First-principles data

With r2SCAN+rVV10, we obtain for a C atom (in a molecule with no bond to the surface; bonded to H and 2 C; one of 3 alike) of intact adsorbed pyridine on amorphous SiO2 with 4.1 OH per nm² (coverage 0.69 per nm²) (remark: one small patch, and a learned potential made the glass; the surface is metastable, as it has a lower form) a carbon–hydrogen bond length of 1.08 angstrom, a shortest C-C bond distance of 1.38 angstrom, a max. C-C bond distance of 1.39 angstrom and a height relative to the topmost heavy atom of the surface before adsorption of 0.3 angstrom.